Calculated properties

Sr2Au2Al (space group Fdd2), (100) surface, 10.8 Å film by r2SCAN -> mean distance to the nearest neighbour 2.814 Å, distance between the film's outermost nuclei 10.20 Å, shortest distance between two atoms 2.533 Å
Ag2GeTe3(010) slab (space group Cmc21, no. 36), 11.4 Å film by HSE06 -> mean distance to the nearest neighbour 2.621 Å, distance between the film's outermost nuclei 9.630 Å, shortest distance between two atoms 2.468 Å
CoTi2Se4, (110)-cut slab, about 10 Å thick, with S for the outermost Se by PBEsol -> mean distance to the nearest neighbour 2.362 Å, height between the outermost atoms 9.008 Å, distance from a replaced site to the nearest atom of the rest of the film 2.244 Å
AgZn4(001) slab (space group C2/m, no. 12), 11.0 Å film by r2SCAN -> mean distance to the nearest neighbour 2.583 Å, distance between the film's outermost nuclei 9.656 Å, shortest distance between two atoms 2.465 Å